Simulation summary

Task: estimate the RPBE on r²SCAN geometries result for interstitial Mo in amorphous Ru50Zr50 (largest-void insertion with ionic relaxation, mean of the per-site values) (remark: not checked against measurements; a learned potential made the glass; some hops end in hardly any well; other atoms move most in some hops; some hops don't start from their lowest state).
Answer: saddle-point energy of the lowest-barrier hop relative to bulk Mo 1.85 eV

Task: estimate the DFT (r2SCAN) result for interstitial Al in amorphous Ru72B28 (largest-void insertion with ionic relaxation, mean of the per-site values) (remark: not checked against measurements; a learned potential made the glass; other atoms move most in some hops).
Answer: saddle-point energy of the lowest-barrier hop relative to bulk Al 1.62 eV